Simulation summary

Within PBE0-D3(BJ), the gas-phase reaction Al(GeH3)Cl2 → AlCl2 + GeH3 is found to have an Al-Ge bond distance to the departing ligand in the reactant complex of 2.444 angstrom, a Wiberg-Mayer bond order to the leaving group (total) of 0.93, a relaxed force constant of the bond that breaks of 136 N/m, an atoms-in-molecules (AIM) charge on the leaving ligand in the reactant of -0.55 e and an electronic dissociation energy to frozen fragments of 288 kJ mol⁻¹.